[MS-PBEl] TiAuAl2 (P4/mmm): volume = 15.8 Å³/atom
[BEEF-vdW] Ir4S3OCl4 (P3m1) (remark: doubtful: it relaxed to a cell whose proportions differ from the given one's by over 8%): volume = 20.4 Å³/atom
[DFT-PBEsol] BeZnS2 (P-4m2): volume = 16.6 Å³/atom
[r2SCAN+rVV10] ordered Ba0.5Sr0.5Li2 (Immm): volume = 36.3 Å³/atom